{"formula": "Mo(PF2)2(PF3)* fragmentation step giving Mo(PF2)2* + PF3* on an Mo(110) slab", "xc": "harmonic transition-state theory on optB88-vdW//rev-vdW-DF2", "remark": "the same calculation in rev-vdW-DF2 missed its lab check on barriers; a ligand is bound by another atom than usual; the saddle is mainly another motion than the bond's breaking; a reactant or product has no intact minimum; further bonds break past the saddle", "decadic logarithm of the forward rate coefficient in s⁻¹ at 200 °C": 12.0, "decadic logarithm of the forward rate coefficient in s⁻¹ at 300 °C": 12.1, "decadic logarithm of the forward rate coefficient in s⁻¹ at 400 °C": 12.2}
{"formula": "the reaction Zn(C2H5)2Cl* → Zn(C2H5)2* + Cl* on Ru(0001)", "xc": "harmonic transition-state theory on RPBE//rev-vdW-DF2", "remark": "a reactant or product has no intact minimum; further bonds break past the saddle", "decadic logarithm of the forward rate coefficient in s⁻¹ at 200 °C": 11.5, "decadic logarithm of the forward rate coefficient in s⁻¹ at 300 °C": 11.7, "decadic logarithm of the forward rate coefficient in s⁻¹ at 400 °C": 11.8}